c-Si, substitutional indium impurity paired with a substitutional indium impurity, spin state with total moment 0 μB for defect charge 0 and 1 μB for defect charge -1
functional: hybrid DFT (HSE06)
remark: such values missed their lab check
energy released on relaxing charge state 0 from the equilibrium geometry of charge state -1 to its own: 0.17 eV
HR factor, q = 0, starting at the q = -1 geometry: 10
effective vibrational energy ħΩ of the charge 0 state along the 0/-1 configuration coordinate: 17 meV
energy released on relaxing charge state -1 from the equilibrium geometry of charge state 0 to its own: 0.20 eV
HR factor, q = -1, starting at the q = 0 geometry: 9.6
effective vibrational energy ħΩ of the charge -1 state along the 0/-1 configuration coordinate: 20 meV

monoclinic Ga2O3, calcium-for-gallium substitution paired with the gallium vacancy, first Ga site 4-coordinate by O, mean 1.84 Å, second Ga site 6-coordinate by O, mean 2.00 Å, spin-only moments 0 μB (charge -2) and 1 μB (charge -3), charge -2 in a higher-lying local minimum
functional: DD-r2SCAN
remark: one charge is never the lowest (negative U); may be a broken-symmetry spin state; the pair isn't bound at some charges; an unsure charge correction; such values missed their lab check
energy released on relaxing charge state -2 from the equilibrium geometry of charge state -3 to its own: 1.34 eV
HR factor, q = -2, starting at the q = -3 geometry: 32
effective vibrational energy ħΩ of the charge -2 state along the -2/-3 configuration coordinate: 37 meV
energy released on relaxing charge state -3 from the equilibrium geometry of charge state -2 to its own: 1.47 eV
HR factor, q = -3, starting at the q = -2 geometry: 32
effective vibrational energy ħΩ of the charge -3 state along the -2/-3 configuration coordinate: 41 meV

alpha-Al2O3, carbon-for-oxygen substitution paired with hydrogen in an interstitial position, spin state with total moment 0 μB for defect charge +1 and 1 μB for defect charge 0
functional: HISS
remark: a lower electronic state was found; such values missed their lab check
energy released on relaxing charge state +1 from the equilibrium geometry of charge state 0 to its own: 2.08 eV
energy released on relaxing charge state 0 from the equilibrium geometry of charge state +1 to its own: 5.32 eV

4H-CSi (P6_3mc), ruthenium in an interstitial position, total spin moment of 1 μB in the +1 charge state and 0 μB in the 0 charge state, with a metastable structure in the 0 charge state
functional: DFT (r2SCAN)
remark: one charge is never the lowest (negative U); a lower electronic state was found; such values missed their lab check
energy released on relaxing charge state +1 from the equilibrium geometry of charge state 0 to its own: 0.78 eV
HR factor, q = +1, starting at the q = 0 geometry: 32
effective vibrational energy ħΩ of the charge +1 state along the +1/0 configuration coordinate: 22 meV
energy released on relaxing charge state 0 from the equilibrium geometry of charge state +1 to its own: 0.42 eV
HR factor, q = 0, starting at the q = +1 geometry: 15
effective vibrational energy ħΩ of the charge 0 state along the +1/0 configuration coordinate: 23 meV

HfO2 (Pca21), C on O's site, on the O site with 4 Hf neighbours at a mean 2.18 Å, net spin 0 μB at charge +6 and 1 μB at charge +5, in a metastable form at charge +5
functional: DD-r2SCAN
remark: it has rearranged away from the named sites; one charge is never the lowest (negative U); an unsure charge correction; a lower structure may be missing; such values missed their lab check
energy released on relaxing charge state +6 from the equilibrium geometry of charge state +5 to its own: 1.29 eV
HR factor, q = +6, starting at the q = +5 geometry: 36
effective vibrational energy ħΩ of the charge +6 state along the +6/+5 configuration coordinate: 30 meV
energy released on relaxing charge state +5 from the equilibrium geometry of charge state +6 to its own: 1.14 eV
HR factor, q = +5, starting at the q = +6 geometry: 33
effective vibrational energy ħΩ of the charge +5 state along the +6/+5 configuration coordinate: 29 meV

wurtzite AlN, silicon-for-aluminum substitution paired with the nitrogen vacancy, spin state with total moment 1 μB for defect charge +1 and 0 μB for defect charge 0
functional: DFT (r2SCAN)
remark: such values missed their lab check
energy released on relaxing charge state +1 from the equilibrium geometry of charge state 0 to its own: 0.81 eV
HR factor, q = +1, starting at the q = 0 geometry: 16
effective vibrational energy ħΩ of the charge +1 state along the +1/0 configuration coordinate: 43 meV
energy released on relaxing charge state 0 from the equilibrium geometry of charge state +1 to its own: 0.76 eV
HR factor, q = 0, starting at the q = +1 geometry: 14
effective vibrational energy ħΩ of the charge 0 state along the +1/0 configuration coordinate: 45 meV

beta-N4Si3, titanium-for-silicon substitution paired with hydrogen in an interstitial position, total spin moment of 1 μB in the 0 charge state and 0 μB in the -1 charge state, with a metastable structure in the 0 charge state
functional: hybrid DFT (HSE06)
remark: a lower electronic state was found; such values missed their lab check
energy released on relaxing charge state 0 from the equilibrium geometry of charge state -1 to its own: 1.75 eV
energy released on relaxing charge state -1 from the equilibrium geometry of charge state 0 to its own: 4.00 eV

anatase O2Ti, titanium vacancy, total spin moment of 1 μB in the -1 charge state and 0 μB in the -2 charge state, with a metastable structure in the -1 charge state
functional: HISS
remark: one charge is never the lowest (negative U); such values missed their lab check
energy released on relaxing charge state -1 from the equilibrium geometry of charge state -2 to its own: 1.94 eV
HR factor, q = -1, starting at the q = -2 geometry: 59
effective vibrational energy ħΩ of the charge -1 state along the -1/-2 configuration coordinate: 30 meV
energy released on relaxing charge state -2 from the equilibrium geometry of charge state -1 to its own: 2.05 eV
HR factor, q = -2, starting at the q = -1 geometry: 37
effective vibrational energy ħΩ of the charge -2 state along the -1/-2 configuration coordinate: 53 meV

quartz (O2Si) (P3_221), zirconium-for-silicon substitution paired with hydrogen in an interstitial position, total spin moment of 1 μB in the 0 charge state and 0 μB in the -1 charge state, with a metastable structure in the -1 charge state
functional: DD-r2SCAN
remark: one charge is never the lowest (negative U); such values missed their lab check
energy released on relaxing charge state 0 from the equilibrium geometry of charge state -1 to its own: 3.33 eV
energy released on relaxing charge state -1 from the equilibrium geometry of charge state 0 to its own: 3.03 eV